DFT results

We ran DFT (PBEsol) on D022 TiAl3 and found that its DOS within ~0.4 eV of EF is 0.454 states/eV per atom.
We ran r2SCAN+rVV10 on Ti2NbSi2 in P4/mbm, No. 127 and found that its DOS within ~0.4 eV of EF is 0.475 states/eV per atom.
When Al-site Fe (Fe_Al) (5-fold site) in La2CuGa4Al3 in C222, No. 21 (1 of 9 replaced) is calculated with DFT (PBEsol), the DOS within ~0.4 eV of EF is 0.393 states/eV per atom, the near-EF spin polarization is -15.47 %, the net magnetic moment of the simulation cell (spin only) is 1.241 Bohr magnetons and the maximum atom-resolved spin moment is 1.270 Bohr magnetons.
When a neutral vacancy on the C sublattice (V_C) (site 1 of 4) in HfTi5C3 in C2/m, No. 12 (periodic cell with 36 atoms) is calculated with DFT (PBEsol), the DOS within ~0.4 eV of EF is 0.738 states/eV per atom.